[Stillinger-Weber (force field)] Hg6S2Se3Te in P3m1: shear modulus (Hill average) = 18.32 GPa, Young's modulus (Hill average) = 49.33 GPa, elastic constant C11 = 77.14 GPa, elastic constant C12 = 42.10 GPa, elastic constant C13 = 39.35 GPa, elastic constant C33 = 85.96 GPa
[PBE] AlCuSSe in R3m: shear modulus (Hill average) = 22.06 GPa, Young's modulus (Hill average) = 54.70 GPa, elastic constant C11 = 125.6 GPa, elastic constant C12 = 55.75 GPa, elastic constant C13 = 12.33 GPa, elastic constant C33 = 23.09 GPa
[PET-OMat-S (machine-learned potential)] Mo3AlC2 in P63/mmc: shear modulus (Hill average) = 104.0 GPa, Young's modulus (Hill average) = 267.8 GPa, elastic constant C11 = 325.6 GPa, elastic constant C12 = 116.5 GPa, elastic constant C13 = 168.1 GPa, elastic constant C33 = 345.6 GPa
[PET-OMAD-S (machine-learned potential)] barium zirconium telluride (BaZrTe3) in Pnma: shear modulus (Hill average) = 20.27 GPa, Young's modulus (Hill average) = 51.46 GPa, Poisson's ratio (Hill average) = 0.269, longitudinal speed of sound in a polycrystal = 3.188 km/s, transverse speed of sound in a polycrystal = 1.792 km/s, elastic Debye temperature = 186.7 K
[MACE-MPA-0 (machine-learned potential)] indium aluminum nitride (In3AlN4) in R-3m: shear modulus (Hill average) = 98.76 GPa, Young's modulus (Hill average) = 252.6 GPa, elastic constant C11 = 324.9 GPa, elastic constant C12 = 143.7 GPa, elastic constant C13 = 101.3 GPa, elastic constant C33 = 369.0 GPa
[PET-OMat-S (machine-learned potential)] Pt-In-Al compound PtInAl in F-43m: shear modulus (Hill average) = 23.56 GPa, Young's modulus (Hill average) = 65.89 GPa, elastic constant C11 = 138.2 GPa, elastic constant C12 = 93.12 GPa, elastic constant C44 = 24.26 GPa
[MACE-MPA-0 (machine-learned potential)] Lu-Bi compound LuBi2 in Cmce: shear modulus (Hill average) = 18.78 GPa, Young's modulus (Hill average) = 50.43 GPa, Poisson's ratio (Hill average) = 0.342, longitudinal speed of sound in a polycrystal = 2.663 km/s, transverse speed of sound in a polycrystal = 1.304 km/s, elastic Debye temperature = 140.8 K
[MACE-MPA-0 (machine-learned potential)] lead calcium zirconium oxide (PbCaZr2O6) in Cmmm: shear modulus (Hill average) = 75.66 GPa, Young's modulus (Hill average) = 194.4 GPa, Poisson's ratio (Hill average) = 0.284, longitudinal speed of sound in a polycrystal = 6.386 km/s, transverse speed of sound in a polycrystal = 3.505 km/s, elastic Debye temperature = 480.7 K
[PET-MAD-S 1.6 (machine-learned potential)] magnesium tin nitride in P3m1: shear modulus (Hill average) = 64.20 GPa, Young's modulus (Hill average) = 164.6 GPa, elastic constant C11 = 227.1 GPa, elastic constant C12 = 91.79 GPa, elastic constant C13 = 70.77 GPa, elastic constant C33 = 214.3 GPa
[PBE+D3] hexagonal cadmium(II) telluride: shear modulus (Hill average) = 9.32 GPa, Young's modulus (Hill average) = 25.87 GPa, elastic constant C11 = 51.88 GPa, elastic constant C12 = 36.13 GPa, elastic constant C13 = 27.01 GPa [experiment: CdTe (F-43m): shear modulus = 14.2 GPa, Young's modulus = 36.5 GPa]
[PET-MAD-S 1.6 (machine-learned potential)] beta-PbLi: shear modulus (Hill average) = 10.25 GPa, Young's modulus (Hill average) = 28.05 GPa, elastic constant C11 = 47.30 GPa, elastic constant C12 = 29.61 GPa, elastic constant C44 = 11.31 GPa, Poisson's ratio (Hill average) = 0.368
[PET-OMat-S (machine-learned potential)] tin silicide (Sn3Si2) in R3m: shear modulus (Hill average) = 25.14 GPa, Young's modulus (Hill average) = 63.87 GPa, elastic constant C11 = 80.71 GPa, elastic constant C12 = 27.41 GPa, elastic constant C13 = 26.85 GPa, elastic constant C33 = 94.03 GPa